We ran r²SCAN on EuYbH2Br2 (P4mm) and found that its mean electron mass is 0.45 m_e.